DFT results

| Crystal | Space group | System | Theory | Remark | Result |
|---|---|---|---|---|---|
| MnCo | Cmcm | - | vdW-DF2 | - | D(E) averaged from about 0.4 eV below to about 0.4 eV above EF 1.261 states/eV per atom |
| Nb2WAl | P4/mmm | - | HSE06 | - | D(E) averaged from about 0.4 eV below to about 0.4 eV above EF 0.489 states/eV per atom |
| ordered Mo0.5W0.5Al5 | P312 | 1 + 1 superlattice | AM05 | - | D(E) averaged from about 0.4 eV below to about 0.4 eV above EF 0.191 states/eV per atom |
| NiAs-type titanium monosulfide | - | - | r²SCAN | - | D(E) averaged from about 0.4 eV below to about 0.4 eV above EF 0.615 states/eV per atom |
| PdPtIn3Ga | Cmme | 1 + 1 superlattice | r²SCAN | doubtful | D(E) averaged from about 0.4 eV below to about 0.4 eV above EF 0.333 states/eV per atom |
| Cr2Ti | Fd-3m | - | optB88-vdW | - | D(E) averaged from about 0.4 eV below to about 0.4 eV above EF 0.718 states/eV per atom |
| GeMn4Sc4Si3 | Pm | - | HSE06 | - | D(E) averaged from about 0.4 eV below to about 0.4 eV above EF 0.413 states/eV per atom; near-EF spin polarization -48.48 %; maximum local spin moment 4.070 μB |
| Ag2Cu2GaInSc2 | P-4m2 | 2 + 2 superlattice | HSE06 | - | D(E) averaged from about 0.4 eV below to about 0.4 eV above EF 0.282 states/eV per atom |